With r²SCAN, we obtain for tetragonal Cu4HgO5 (copper mercury oxide) (I4/m, #87) a mean distance to the nearest neighbour of 2.004 Å and a mean distance from the Cu site to its 6 nearest neighbours of 2.160 Å.